We ran r2SCAN on an In atom (bonded to 5 O at 2.03 to 2.18 Å) in low-density a-InGaZnO4 (ρ = 5.24 g/cm³) (pristine, quenched model 4) (remark: such values missed their lab check, which had only other elements; a learned potential made the glass) and found that its quadrupole coupling C_Q of ¹¹⁵In is -171 MHz and its field-gradient asymmetry η is 0.84.
We ran HSE06 on r2SCAN geometries on an In atom (bonded to 6 O at 2.13 to 2.34 Å) in a-InZnO (In:Zn = 1:2) (pristine, quenched model 1) (remark: such values missed their lab check, which had only other elements; a learned potential made the glass) and found that its quadrupole coupling C_Q of ¹¹⁵In is -83 MHz.
When an In atom (bonded to 5 O; to 6 O without the defect; 2.33 Å from the defect) at an O vacancy (charge 0; the missing O was bonded to 3 In and 1 Ga; nearest metals In at 1.4 Å, Ga at 2.1 Å, In at 2.3 Å, In at 2.6 Å and Zn at 3.3 Å) in amorphous In-Ga-Zn-O (In:Ga:Zn = 3:2:1) is calculated with HSE06 on r2SCAN geometries (remark: such values missed their lab check, which had only other elements; a learned potential made the glass; it may ionize in a larger cell), the quadrupole coupling C_Q of ¹¹⁵In is 213 MHz.
When an In atom (bonded to 5 O; 3.63 Å from the defect) at interstitial H (charge -1; as a hydroxyl; nearest metals In at 2.7 Å, In at 2.7 Å, In at 2.9 Å, In at 3.0 Å and Ga at 3.0 Å) in amorphous In-Ga-Zn-O (In:Ga:Zn = 3:1:1) is calculated with HSE06 on r2SCAN geometries (remark: such values missed their lab check, which had only other elements; a learned potential made the glass; metals trap two of the electrons, and in HSE06 such forms are almost never as stable as charge +1), the quadrupole coupling C_Q of ¹¹⁵In is -239 MHz.
We ran HSE06 on r2SCAN geometries on an In atom (bonded to 6 O; to 5 O without the defect; 2.90 Å from the defect) at interstitial H (charge -1; as a hydroxyl; nearest metals In at 2.7 Å, In at 2.9 Å, In at 2.9 Å, In at 3.0 Å and In at 3.2 Å) in In2O3 in the amorphous phase (remark: such values missed their lab check, which had only other elements; a learned potential made the glass; the structure isn't a minimum in HSE06; it may ionize in a larger cell; metals trap two of the electrons, and in HSE06 such forms are almost never as stable as charge +1; includes a lasting rearrangement of the glass) and found that its quadrupole coupling C_Q of ¹¹⁵In is -176 MHz.
When an In atom (bonded to 5 O; 2.72 Å from the defect) at interstitial H (charge -1; as a hydroxyl; nearest metals In at 2.5 Å, In at 2.7 Å, In at 2.7 Å, In at 2.7 Å and In at 2.8 Å) in a-InGaO (In:Ga = 3:1) is calculated with LAK on r2SCAN geometries (remark: such values missed their lab check, which had only other elements; a learned potential made the glass; it may ionize in a larger cell; metals trap two of the electrons, and in HSE06 such forms are almost never as stable as charge +1), the quadrupole coupling C_Q of ¹¹⁵In is 275 MHz.
When an In atom (bonded to 5 O; 3.90 Å from the defect) at interstitial H (charge -1; as a hydroxyl; nearest metals Zn at 2.4 Å, Zn at 2.5 Å, Ga at 2.5 Å, Zn at 2.8 Å and In at 3.1 Å) in amorphous In-Ga-Zn-O (In:Ga:Zn = 1:3:2) is calculated with HSE06 on r2SCAN geometries (remark: such values missed their lab check, which had only other elements; a learned potential made the glass; metals trap two of the electrons, and in HSE06 such forms are almost never as stable as charge +1; includes a lasting rearrangement of the glass), the quadrupole coupling C_Q of ¹¹⁵In is -258 MHz.
When an In atom (bonded to 5 O at 2.07 to 2.31 Å) in amorphous In-Ga-Zn-O (In:Ga:Zn = 2:1:1) (pristine, quenched model 2) is calculated with r2SCAN with semicore states (remark: such values missed their lab check, which had only other elements; a learned potential made the glass), the quadrupole coupling C_Q of ¹¹⁵In is 226 MHz.
We ran r2SCAN on an In atom (bonded to 5 O at 2.06 to 2.19 Å) (the lower in coupling of 2 such) in amorphous In-Ga-Zn oxide (In:Ga:Zn = 4:1:1) (defect-free, quenched sample 1) (remark: such values missed their lab check, which had only other elements; a learned potential made the glass) and found that its quadrupole coupling C_Q of ¹¹⁵In is -143 MHz and its field-gradient asymmetry η is 0.69.
When an In atom (bonded to 5 O; 3.18 Å from the defect) at interstitial H (charge +1; as a hydroxyl; nearest metals In at 2.5 Å, In at 2.6 Å, In at 2.8 Å, In at 2.9 Å and In at 2.9 Å) in amorphous In-Ga-Zn oxide (In:Ga:Zn = 10:1:1) is calculated with r2SCAN (remark: such values missed their lab check, which had only other elements; a learned potential made the glass; the structure isn't a minimum in HSE06; includes a lasting rearrangement of the glass), the quadrupole coupling C_Q of ¹¹⁵In is 122 MHz and the field-gradient asymmetry η is 0.35.
We ran r2SCAN on an In atom (bonded to 5 O at 2.05 to 2.20 Å) in amorphous In-Zn oxide (In:Zn = 2:1) (defect-free, quenched sample 1) (remark: such values missed their lab check, which had only other elements; a learned potential made the glass) and found that its quadrupole coupling C_Q of ¹¹⁵In is -212 MHz and its field-gradient asymmetry η is 0.37.
When an In atom (bonded to 5 O at 2.08 to 2.31 Å) in a-InGaO (In:Ga = 1:1) (pristine, quenched model 2) is calculated with LAK on r2SCAN geometries (remark: such values missed their lab check, which had only other elements; a learned potential made the glass), the quadrupole coupling C_Q of ¹¹⁵In is -158 MHz.